Formula, Space group, Functional, V/N [Å^3/atom]
CeOF2, P6_3/mmc, r2SCAN+rVV10, 11.9